Simulation summary

- La2Bi2O4I3Br [I4mm]: MACE-MPA-0+D3(BJ) (machine-learned potential) energy of formation -2.23 eV/atom
- Chevrel-phase UMo6S8: SOGGA11 (remark: doubtful: it includes the strain energy of another functional's geometry) energy of formation -0.72 eV/atom
- SnCdZn2O4 [P3m1]: MACE-MPA-0 (machine-learned potential) energy of formation -1.29 eV/atom
- Au2CuZrTe4 [I-42m]: optB88-vdW (remark: doubtful: it includes the strain energy of another functional's geometry) energy of formation -0.16 eV/atom
- VPt2SSe5 [Cm]: r²SCAN+D3(BJ) (remark: doubtful: it includes the strain energy of another functional's geometry) energy of formation -0.55 eV/atom
- BaSrSnO4 [Cmc2_1]: DFT (PBEsol) energy of formation -2.49 eV/atom
- Au2AsPO8 [P-4]: MACE-MPA-0 (machine-learned potential) energy of formation -1.09 eV/atom
- BeHg3Se2Te2 [Cmm2]: BEEF-vdW energy of formation -0.14 eV/atom
- InSnCu2 [P-3m1], P-3m1-type order, 25% pairs of dissimilar atoms: r²SCAN+SOC (remark: doubtful: it includes the strain energy of another functional's geometry) energy of formation 0.01 eV/atom
- Zn3N2 [P-3m1]: RPA@r²SCAN energy of formation 0.13 eV/atom; vs experimental value: Zn3N2 (cubic D5_3 type, Ia-3): formation enthalpy = -22.2 kJ/mol (298 K)
- RuCo2CuAl4 [R-3m]: rSCAN energy of formation -0.47 eV/atom
- Nb3Se4 [P63/m]: DFT (PBEsol) energy of formation -0.94 eV/atom